formula & case & theory & remark & quadrupole coupling eQVzz/h of ⁷⁵As [MHz] \\
\hline
zinc-blende GaAs & defect pair of a Ga vacancy and interstitial H (V_Ga–H_i), charge -1, spin 1/2, about Cs symmetry, nucleus: As with 4 Ga at 2.45 to 2.47 Å, 4.14 Å from the atom with the most spin, mean of 2 alike & r2SCAN on HSE06 geometries & probably depends on the cell's size; rough, as it's sensitive to the k-mesh & -5.00 \\